Computed values

Compound  System  Method  HOMO level, with the atom-side vacuum level as zero [eV]  ε_LUMO relative to E_vac on the atom's side [eV]
single iridium adatom on suspended monolayer MoTe₂ (1H polytype) without defects  where it lands, in a periodic sheet of 63 atoms  HSE06+rVV10 on r2SCAN+rVV10 geometries  -5.09  -4.23